First-principles data

tetragonal spinel copper chromite was studied in DFT-r2SCAN, where its formation energy equals -2.0 eV per atom. In the lab, it shows a formation enthalpy of -1293 kJ/mol (298 K).
chalcopyrite silver indium telluride (elements: metals) was studied in DFT-r2SCAN, where its energy of the cheapest swap of two unlike atoms equals 0.83 eV.
Li7 Nb5 O30 Ti7 (#143) was studied in r²SCAN+rVV10, where its volume equals 11 Å³ per atom.
The (1 0 0) surface of Au8 Ga1 K4 (#12) was studied in the study of adsorption in HSE06+D4 (starting from r²SCAN's structures) (remark: on one of two sides that nearly tie), where its adsorption energy of H by HSE06+D4 equals -0.47 eV.
S2 Se2 Tl3 V1 (#42) was studied in r²SCAN+rVV10, where its density equals 6.65 g/cm³, its energy above competing phases equals -1 meV/atom and its cohesive energy equals 3.62 eV/atom.
Within DFT-r2SCAN, the (0 0 1) surface of scandium tantalate (#12) is found to have a surface energy of 0.7 J/m².
Within r²SCAN+rVV10, C1 Cl1 Cs3 O3 (#167) is found to have a formation energy of -2.0 eV per atom.
Cu24 Mn1 S32 Sn3 W4 (#121) was studied in DFT-HSE06, where its computed band gap equals 0.2 eV.